DFT results

Formula  Symmetry  System  Method  Result  experiment
Sn3ZnO7  P-1  -  an optimally tuned hybrid (PBE-based, with a spin-orbit correction)  calculated lowest direct band gap minus fundamental band gap from the optimally tuned hybrid 0.04 eV  -
Cu5O5N(0 0 1)  P-1  -  r²SCAN+U+rVV10  E_surf 0.1 J m-2  -
Sn4RhSm4(1 0 -1)  C2/m  -  r2SCAN  workfunction 3.2 eV  -
Hf19Os25Ga11  I4  -  r2SCAN  calculated electronic band gap 0.0 eV  -
Ba2Mg2RuO2  I4/mmm  -  r²SCAN+rVV10  heat of formation -1.5 eV/atom  -
VSbO5  P212121  -  r²SCAN+rVV10  magnetic moment 0.0 μB/atom  -
hexagonal barium titanium oxide  P63/mmc  -  HSE06  calculated Eg (direct) 3.32 eV; calculated band gap in the presence of spin-orbit coupling 3.31 eV  BaTiO3 (P4mm): smallest direct gap = 3.05 eV (298 K, optical absorption); BaTiO3 (tetragonal, P4mm): band gap = 3.26 eV (298 K)
In3GaN4  I-42m  -  a fit to the RPA's screening (on r²SCAN's bands)  inverse screening length 1.32 Å⁻¹  -
Au5Os4Re5Hf12(0 0 1)  P4/mmm  -  r2SCAN  non-dissociative H2O adsorption energy with the r2SCAN functional -0.29 eV  -
Si5O4N4  Pmc21  -  PBEsol  shear modulus G 82 GPa; Young's modulus of elasticity 206 GPa  -
Ti15Ca16TeO48  P1  -  r²SCANh  ρ 4.15 g/cm³  -
CoMgS2  I-42d  neutral Va_S defect, at the S-rich extreme  r2SCAN  ΔEf 4.5 eV  -
Li4Ta3NbO12  R3  -  r2SCAN  magnetic moment 0.0 μB/atom  -
CeSiO  Cmcm  -  r2SCAN  magnetic moment 0.0 μB/atom  -
CuTa8Hf4C10  P2/m  -  r2SCAN  ρ 13.69 g/cm³; cohesive energy 8.08 eV/atom; N(EF) 0.237 per eV per atom  -
MgWN2  P63/mmc  -  HSE06  calculated electronic band gap 1.6 eV  -
HfTa2O7  Ima2  -  r2SCAN  heat of formation -3.3 eV/atom  -
WTeSe  P-6m2  -  the study of doping limits (r²SCAN+rVV10, against HSE06's band edges)  n-type Fermi-level pinning position below the conduction band edge -1.11 eV  -
La2MgMoO6  P21/c  -  r²SCAN+U  atomic volume 13 A^3/atom  -
SnSr4NaSe2S2  P2/c  -  r2SCAN  ρ 4.03 g/cm³; energy above the lowest-energy combination of other phases 46 meV atom⁻¹; cohesive energy 4.19 eV/atom  -
cadmium diarsenide (CdAs2)  I4122  -  HSE06  magnetic moment 0.0 μB/atom  -
Al13Zr5Ge2  Immm  -  r2SCAN  shear modulus G 93 GPa; Young's modulus of elasticity 218 GPa  -
NaW3Se3  P63/m  -  r²SCAN+rVV10  shear modulus G 25 GPa; Young's modulus of elasticity 64 GPa  -
Ni48Ta4Ge12C  P4mm  without spin polarization  r2SCAN  heat of formation -0.2 eV/atom  -